DFT results

Sc4CuAgGa6 in Fmm2 by MACE-MPA-0 (machine-learned potential) (remark: doubtful: the cell and its end members may not have kept one structure) => energy of mixing from Sc2CuGa3 and Sc2AgGa3 in the Pmm2 structure 2.530 meV/atom